zinc-blende boron nitride, substitutional Ti impurity at the B site, charge 0, spin 1/2, about D2d symmetry, nucleus: B with 4 N at 1.55 to 1.57 Å, 4.44 Å from the atom with the most spin, mean of 8 alike
functional: PBEsol on HSE06 geometries
¹¹B isotropic HFCC: 0.49 MHz
¹¹B anisotropic hyperfine constant b (A∥ = a + 2b): 0.27 MHz
boron-11 quadrupole coupling constant (QCC): -0.11 MHz
spin-up minus spin-down electron count in the atom's Voronoi cell: 0.000 electrons